Simulation summary

| Compound | Symmetry | Method | Colour parameter L* | CIELAB red-green coordinate a* | b* (CIELAB color) | Chroma in the CIE L*a*b* colour space |
|---|---|---|---|---|---|---|
| Ta₂NbIn | P4/mmm | r2SCAN meta-GGA | 78 | 2 | -2 | 2 |
| HfWCr₄ | F-43m | r2SCAN meta-GGA | 85 | -1 | 1 | 2 |
| Ca₂Pd₆Sn | C2/m | r2SCAN meta-GGA | 80 | -1 | 4 | 4 |
| YbSeO₄ | Cmcm | r2SCAN meta-GGA | 33 | -1 | -13 | 13 |
| Nb₂Ni₂Zn | P4/mbm | r2SCAN meta-GGA | 81 | 2 | -1 | 2 |
| CaNiSi | C2/m | r2SCAN meta-GGA | 75 | 2 | 8 | 8 |
| ZrCuP | I4/mmm | r2SCAN meta-GGA | 74 | -4 | 2 | 4 |
| Y₂Cu₁₅Al₂ | R-3m | r2SCAN meta-GGA | 84 | 2 | 4 | 4 |